[r2SCAN+rVV10] V7Ni6 (R-3m), Nb substituting for V (6-fold site), 1 in 28: substitution energy = 0.71 eV
[PET-OMat-S+D3(BJ) (machine-learned potential)] In2Ga2PAs3 (#5), Ge_As defect (site 1 of 2), 1 out of 12: substitution energy = 0.94 eV